DFT results

## MoWTe$_{2}$SSe, two-dimensional (2D) nanosheet
Stillinger-Weber (force field) results
alloy formation energy referenced to the corresponding WMoS$_{3}$Se and WMoTe$_{3}$Se sheets: 49.60 meV atom⁻¹